Task: estimate the r2SCAN ΔSCF result for C on Al's site next to Si on Al's site in alpha-Al2O3 in R-3c (charge +2, atom: O with 1 C at 1.30 Å and 1 Al at 2.02 Å, 1.3 Å from the defect) (remark: such values missed their lab check).
Answer: O 1s core-level shift relative to the perfect crystal 3.17 eV, O 1s initial-state CLS vs. defect-free bulk 3.26 eV and ΔE$_B$(O 1s) due to final-state effects (vs. the pristine host) -0.09 eV

Q: What does HSE06 ΔSCF on r2SCAN geometries give for an O atom (of a hydroxyl; neighbours Ga at 1.88 Å (which has 4 O), Zn at 2.03 Å (4 O), Zn at 2.14 Å (6 O); H at 1.020 Å; 1.02 Å from the defect) at interstitial H (charge +1; as a hydroxyl; nearest metals Ga at 2.3 Å, Ga at 2.3 Å, Zn at 2.7 Å, In at 2.8 Å and Zn at 3.0 Å) in amorphous In-Ga-Zn oxide (In:Ga:Zn = 2:1:2) (remark: a learned potential made the glass; without the cell's charged background, about 0.2 eV higher per unit of positive charge)?
A: The O 1s XPS binding energy shift vs. the mean over O atoms in the defect-free film is 1.50 eV.

Task: estimate the HSE06 ΔSCF on r2SCAN geometries result for interstitial gallium complexed with an aluminum-for-gallium substitution in β-gallium(III) oxide in C2/m, #12 (charge +3, on the Ga site with 4 O at 1.84 to 1.87 Å, atom: O with 1 Al at 1.84 Å and 3 Ga at 1.85 to 2.16 Å, 1.7 Å from the defect) (remark: such values missed their lab check).
Answer: O 1s core-level shift relative to the same site in the perfect crystal 1.73 eV and O 1s XPS chemical shift vs. the mean of all oxygen sites in the defect-free crystal 1.83 eV

Task: estimate the r2SCAN ΔSCF result for an O atom (neighbours Zn at 1.96 Å (which has 4 O), Zn at 1.97 Å (4 O), Zn at 1.99 Å (3 O), Zn at 2.02 Å (5 O); 2.98 Å from the defect) at interstitial H (charge -1; as H on metal; nearest metals Zn at 1.7 Å, Zn at 1.8 Å, Zn at 2.6 Å, Zn at 3.3 Å and Zn at 3.3 Å) in non-crystalline Ga-Zn oxide of metal composition Ga:Zn = 1:5 (remark: not checked against measurements; a learned potential made the glass; usually not the lowest form at this charge; without the cell's charged background, about 0.2 eV higher per unit of positive charge).
Answer: O 1s XPS binding energy shift vs. the mean over O atoms in the defect-free film -0.05 eV